Within LDA, rhombohedral LaAlO3 (remark: doubtful: it includes the strain energy of another functional's geometry) is found to have a formation energy of -3.66 eV per atom. As measured, it has a formation enthalpy of -3588 kJ/mol for La2Al2O6 (298 K).
CoNi2Si6 [I4/mmm] (at 4.5 GPa) was studied in PBEsol, where its volume equals 12.4 Å³ per atom.
Within PBE, SnGeBi2Te5 [P1] (P1 order with 44% unlike pairs) is found to have an energy relative to the Cm order of 1.397 meV/atom.
Within PBEsol, Ru3Rh [R-3m] is found to have a calculated band gap of 0.00 eV.